Formula; Space group; Case; Method; Remark; Result; experiment
CoNi3Cu4; Cmm2; neutral V(Co) center, 32-atom supercell, referenced to the pure elements; BEEF-vdW; doubtful: it includes the strain energy of another functional's geometry; E_form 0.56 eV; -
Au2Ga5; -; (001) film, about 10 Å thick (on the ordered crystal's own axes), with Ag for the outermost Au; r²SCAN; -; calculated E_gap 0.00 eV; -
MgBePbGeP4; I-4; -; HSE; -; cell volume per atom 21.3 Å³ per atom; -
La2Pt4NiGa3; C222; Pb(Ga) center (5-fold site), on 1 of 9 sublattice sites; r²SCAN; -; "lattice parameter along the a axis 5.896 angstrom; lattice constant b 5.951 angstrom; cell length c 11.00 angstrom; avg. dopant–NN distance (5 neighbors) 2.777 angstrom; volumetric strain based on volume per atom 2.033 %"; -
Ga4Al2PAs5; R3; -; GGA-PBEsol; -; average electron effective mass 0.08 mₑ; -
θ-Al2Cu; -; -; r2SCAN+D3(BJ); doubtful: it includes the strain energy of another functional's geometry; ΔH_f -0.15 eV atom⁻¹; formation enthalpy = -9.75 kcal/mol (298 K)
ordered LaAl0.75Ga0.25O3; P-1; -; r²SCAN; -; highest Γ-point phonon frequency of the simulation cell 757.9 cm^-1; -
CoPt3; Pm-3m; Ni(Pt) center, on 1 of 24 sublattice sites; r²SCAN; -; substitution energy E_sub 0.09 eV; -
CsAuCdSe2; C2/m; neutral V(Se) center, 30 atoms per supercell; HSE; -; "calculated largest eigenvalue gap in the neighborhood of the Fermi level 2.632 eV; calculated highest occupied to lowest unoccupied eigenvalue gap 2.632 eV"; -
MgGa2Te4; I-42m; -; GGA-PBEsol; -; average electron effective mass 0.09 mₑ; -
Nb3WCN3; P3m1; (11-20) surface, 7.3 Å film; r2SCAN+D3(BJ)-ATM; -; electronic density of states near the Fermi level (within about 0.2 eV) 0.512 states/eV per atom; -
La2Rh4GaAs3; C222; Ni(Rh) center (site 2 of 3), on 1 of 12 sublattice sites; r²SCAN; -; electronic density of states near the Fermi level (within about 0.4 eV) 0.607 states/eV per atom; -
(110) MgYNiCu surface; F-43m; t_film = 11.4 Å; r2SCAN+rVV10; -; E_vac − E_F 3.32 eV; -
V5Cr4Zn; P4/mmm; (110) surface, 4.1 Å film; HSE; -; E_vac − E_F 4.62 eV; -
(11-20) LaIrZn surface; P-6m2; t_film = 8.6 Å; HSEsol; doubtful: it includes the strain energy of another functional's geometry; surface energy γ 1.08 J/m2; -
Y2Au2In; P4/mbm; neutral Y(i) center, 30-atom supercell, referenced to the pure elements; PET-MAD-S 1.6 (machine-learned potential); -; E_form 1.11 eV; -